Crystal & Case & Method & Remark & Energy change on dissociation at 0 K [eV] \\
\hline
gas-phase dissociation ZnMe2(NCMe)⁺ → ZnMe(NCMe)⁺ + CH3 & NCMe: acetonitrile & ωB97M-V//ωB97X-D3(BJ) & not checked against measurements & 0.37 \\
the gas-phase dissociation Ir(OMe)3⁻ → Ir(OMe)2⁻ + OCH3 & - & ωB97M-V//ωB97X-D3(BJ) & not checked against measurements & 2.26 \\
AcOH⁺ → CH$_{3}$⁺ + HOCO (gas phase) & parent molecule: acetic acid & ωB97M-V//ωB97X-D3(BJ) & not checked against measurements & 3.39 \\
gas-phase dissociation Ta(tBu)Cl4⁺ → Ta(tBu)Cl3 + Cl⁺ & - & ωB97M-V//ωB97X-D3(BJ) & not checked against measurements & 8.40 \\